ωB97M-V/SMD//B3LYP-D4 gives the oxidation reaction between H$_2$O$_2$(aq) and the silicon-carbon bond of Si(OSiH$_3$)$_2$(OH)-CH$_3$ (cluster representation of a low-permittivity organosilicate) (3 further explicit waters, etchant at 1 mol/L, multistep oxidation) (remark: this method missed its lab check; probably too high, as this functional overestimates saddles with a long O-O bond) a ΔE‡_elec(gas) contribution to ΔG‡ (25 °C) of 76.4 kJ/mol, a ΔΔG‡_solv (continuum model, 25 °C) of 28.4 kJ/mol, a ΔZPVE term in ΔG‡ (25 °C) of 7.1 kJ/mol, a ΔH$_{therm}$ contribution to ΔG‡(25 °C) of -4.5 kJ/mol and a −TΔ‡S (25 °C) of 66.8 kJ/mol.
ωB97M-V/SMD//B3LYP-D4 gives the aqueous cleavage of the Ti-O bond of Ti(OSiH3)2(OH)-OSiH3 (a cluster model of a silicate of Ti) by HF (3 further explicit waters, etchant at 1 mol/L, a path on which the metal first binds the new group) (remark: this method missed its lab check; the metal has fewer neighbors than in many solids, so may react far more easily than its film; the metal may hold too few waters; ωB97M-V's barriers on metals are below measured ones; forms with a further bridge, which can be much lower, were left out) a ΔE‡_elec(gas) contribution to ΔG‡ (25 °C) of -14.0 kJ/mol, a ΔΔG‡_solv (continuum model, 25 °C) of 62.7 kJ/mol, a ΔZPVE term in ΔG‡ (25 °C) of -0.8 kJ/mol, a ΔH$_{therm}$ contribution to ΔG‡(25 °C) of -3.5 kJ/mol and a −TΔ‡S (25 °C) of 7.3 kJ/mol.